## Ti₆Hf₂SiGe₃ (space group C2)
PET-OMat-S (machine-learned potential) results
lowest ω_opt(Γ) (< 0 if imaginary): 101.1 cm^-1